Calculated properties

Cu2 Pd8 Zr1 [C2/m] by r2SCAN meta-GGA => Zr 4d PDOS at EF (states/eV/Zr atom) 0.22, Pd 4d PDOS at EF (states/eV/Pd atom) 0.38, Cu 3d PDOS at EF (states/eV/Cu atom) 0.13
F12 Na1 Sc4 [I4/mmm] by r2SCAN meta-GGA => Sc 3d PDOS at EF (states/eV/Sc atom) 1.15, F 2p PDOS at EF (states/eV/F atom) 0.014
Mo3 Ta1 Zr2 [R-3m] by r2SCAN meta-GGA => Zr 4d PDOS at EF (states/eV/Zr atom) 0.55, Ta 5d PDOS at EF (states/eV/Ta atom) 0.66, Mo 4d PDOS at EF (states/eV/Mo atom) 0.42
Ir2 Nb2 Y1 [I4/mmm] by r2SCAN meta-GGA => Y 4d PDOS at EF (states/eV/Y atom) 0.72, Nb 4d PDOS at EF (states/eV/Nb atom) 0.66, Ir 5d PDOS at EF (states/eV/Ir atom) 0.20
Ga3 Rh2 Y3 [Cmcm] by r2SCAN meta-GGA => Y 4d PDOS at EF (states/eV/Y atom) 0.60, Rh 4d PDOS at EF (states/eV/Rh atom) 0.34, Ga 4s PDOS at EF (states/eV/Ga atom) 0.029, Ga 4p PDOS at EF (states/eV/Ga atom) 0.53
Al11 Mg17 Pd1 [Cm] by r2SCAN meta-GGA => Pd 4d PDOS at EF (states/eV/Pd atom) 0.16, Al 3p PDOS at EF (states/eV/Al atom) 0.32
Ga3 Ir1 Ni2 [P4/mmm] by r2SCAN meta-GGA => Ni 3d PDOS at EF (states/eV/Ni atom) 0.49, Ir 5d PDOS at EF (states/eV/Ir atom) 0.28, Ga 4s PDOS at EF (states/eV/Ga atom) 0.039, Ga 4p PDOS at EF (states/eV/Ga atom) 0.18
WPt8Zn2 [C2/m] by r2SCAN meta-GGA => W 5d PDOS at EF (states/eV/W atom) 0.81, Pt 5d PDOS at EF (states/eV/Pt atom) 0.64, Zn 3d PDOS at EF (states/eV/Zn atom) 0.013
Cu1 La2 Si3 [Fmmm] by r2SCAN meta-GGA => La 5d PDOS at EF (states/eV/La atom) 0.62, La 4f PDOS at EF (states/eV/La atom) 0.048, Cu 3d PDOS at EF (states/eV/Cu atom) 0.065, Si 3p PDOS at EF (states/eV/Si atom) 0.091
NiIr2 [I4/mmm] by r2SCAN meta-GGA => Ni 3d PDOS at EF (states/eV/Ni atom) 0.97, Ir 5d PDOS at EF (states/eV/Ir atom) 0.92
P1 Sb2 Se1 Y4 [P2/m] by r²SCAN+rVV10 => Y 4d PDOS at EF (states/eV/Y atom) 0.37, Sb 5s PDOS at EF (states/eV/Sb atom) 0.002, Sb 5p PDOS at EF (states/eV/Sb atom) 0.089, P 3p PDOS at EF (states/eV/P atom) 0.058, Se 4p PDOS at EF (states/eV/Se atom) 0.047
Bi4 Pd8 Se1 [Pmm2] by r2SCAN meta-GGA => Pd 4d PDOS at EF (states/eV/Pd atom) 0.48, Bi 6s PDOS at EF (states/eV/Bi atom) 0.079, Bi 6p PDOS at EF (states/eV/Bi atom) 0.56, Se 4p PDOS at EF (states/eV/Se atom) 1.12
Cr1 Mn1 S4 V1 [Cm] by r2SCAN meta-GGA => Mn 3d PDOS at EF (states/eV/Mn atom) 0.097, Cr 3d PDOS at EF (states/eV/Cr atom) 0.037, V 3d PDOS at EF (states/eV/V atom) 0.22, S 3p PDOS at EF (states/eV/S atom) 0.046
Pt1 Rh5 Sc6 [Cmmm] by r2SCAN meta-GGA => Sc 3d PDOS at EF (states/eV/Sc atom) 0.30, Rh 4d PDOS at EF (states/eV/Rh atom) 0.38, Pt 5d PDOS at EF (states/eV/Pt atom) 0.27
Mg2ZnIn [Pmmm] by r2SCAN meta-GGA => Zn 3d PDOS at EF (states/eV/Zn atom) 0.007, In 5s PDOS at EF (states/eV/In atom) 0.092, In 5p PDOS at EF (states/eV/In atom) 0.47
ZrAuAl [P63mc] by r2SCAN meta-GGA => Zr 4d PDOS at EF (states/eV/Zr atom) 0.56, Au 5d PDOS at EF (states/eV/Au atom) 0.082, Al 3p PDOS at EF (states/eV/Al atom) 0.11
Nb1 Si6 Ti2 [C222] by r2SCAN meta-GGA => Ti 3d PDOS at EF (states/eV/Ti atom) 0.63, Nb 4d PDOS at EF (states/eV/Nb atom) 0.45, Si 3p PDOS at EF (states/eV/Si atom) 0.099
F6 Sn1 Yb1 [R-3] by r2SCAN meta-GGA => Yb 5d PDOS at EF (states/eV/Yb atom) 0.029, Yb 4f PDOS at EF (states/eV/Yb atom) 3.15, Sn 5s PDOS at EF (states/eV/Sn atom) 0.26, Sn 5p PDOS at EF (states/eV/Sn atom) 0.005, F 2p PDOS at EF (states/eV/F atom) 0.024
TaCr3Ga2C2 [P3m1] by r2SCAN meta-GGA => Ta 5d PDOS at EF (states/eV/Ta atom) 0.46, Cr 3d PDOS at EF (states/eV/Cr atom) 0.33, Ga 4s PDOS at EF (states/eV/Ga atom) 0.013, Ga 4p PDOS at EF (states/eV/Ga atom) 0.13, C 2p PDOS at EF (states/eV/C atom) 0.068
Hf6Co5Rh [C2/m] by r2SCAN meta-GGA => Hf 5d PDOS at EF (states/eV/Hf atom) 0.43, Co 3d PDOS at EF (states/eV/Co atom) 0.29, Rh 4d PDOS at EF (states/eV/Rh atom) 0.19
Ce1 Pd1 Sn1 [Pnma] by r2SCAN meta-GGA => Ce 5d PDOS at EF (states/eV/Ce atom) 0.68, Ce 4f PDOS at EF (states/eV/Ce atom) 0.72, Pd 4d PDOS at EF (states/eV/Pd atom) 0.26, Sn 5s PDOS at EF (states/eV/Sn atom) 0.028, Sn 5p PDOS at EF (states/eV/Sn atom) 0.69
Al1 Pd3 Zn2 Zr3 [Amm2] by r2SCAN meta-GGA => Zr 4d PDOS at EF (states/eV/Zr atom) 1.07, Pd 4d PDOS at EF (states/eV/Pd atom) 0.17, Zn 3d PDOS at EF (states/eV/Zn atom) 0.010, Al 3p PDOS at EF (states/eV/Al atom) 0.54
La3MgP2N6 [P-3m1] by r2SCAN meta-GGA => La 5d PDOS at EF (states/eV/La atom) 0.14, La 4f PDOS at EF (states/eV/La atom) 0.027, P 3p PDOS at EF (states/eV/P atom) 0.23, N 2p PDOS at EF (states/eV/N atom) 0.20
Mg4 Rh5 Ta1 [P4/mmm] by r2SCAN meta-GGA => Ta 5d PDOS at EF (states/eV/Ta atom) 0.48, Rh 4d PDOS at EF (states/eV/Rh atom) 0.43
Co4 Mn1 Y1 [F-43m] by r2SCAN meta-GGA => Y 4d PDOS at EF (states/eV/Y atom) 0.40, Mn 3d PDOS at EF (states/eV/Mn atom) 0.27, Co 3d PDOS at EF (states/eV/Co atom) 1.36
LaScPd6 [P4/mmm] by r2SCAN meta-GGA => La 5d PDOS at EF (states/eV/La atom) 0.43, La 4f PDOS at EF (states/eV/La atom) 0.031, Sc 3d PDOS at EF (states/eV/Sc atom) 0.31, Pd 4d PDOS at EF (states/eV/Pd atom) 0.093
Cu2AgZn [Cmcm] by r2SCAN meta-GGA => Cu 3d PDOS at EF (states/eV/Cu atom) 0.076, Ag 4d PDOS at EF (states/eV/Ag atom) 0.043, Zn 3d PDOS at EF (states/eV/Zn atom) 0.005
Al1 Au2 Mg2 [P4/mbm] by r2SCAN meta-GGA => Au 5d PDOS at EF (states/eV/Au atom) 0.068, Al 3p PDOS at EF (states/eV/Al atom) 0.61
Cs3 Mo6 O38 P10 [P-1] by r²SCAN+U => Mo 4d PDOS at EF (states/eV/Mo atom) 0.37, P 3p PDOS at EF (states/eV/P atom) 0.007, O 2p PDOS at EF (states/eV/O atom) 0.035
Gd1 Li1 Sn1 [P63mc] by r2SCAN meta-GGA => Gd 5d PDOS at EF (states/eV/Gd atom) 0.27, Gd 4f PDOS at EF (states/eV/Gd atom) 0.011, Sn 5s PDOS at EF (states/eV/Sn atom) 0.002, Sn 5p PDOS at EF (states/eV/Sn atom) 0.090
Ga1 Pd3 Sn1 [P21/m] by r2SCAN meta-GGA => Pd 4d PDOS at EF (states/eV/Pd atom) 0.18, Ga 4s PDOS at EF (states/eV/Ga atom) 0.080, Ga 4p PDOS at EF (states/eV/Ga atom) 0.25, Sn 5s PDOS at EF (states/eV/Sn atom) 0.095, Sn 5p PDOS at EF (states/eV/Sn atom) 0.30
Ag5Te3 [I4/mcm] by r²SCAN+rVV10 => Ag 4d PDOS at EF (states/eV/Ag atom) 0.034, Te 5s PDOS at EF (states/eV/Te atom) 0.003, Te 5p PDOS at EF (states/eV/Te atom) 0.31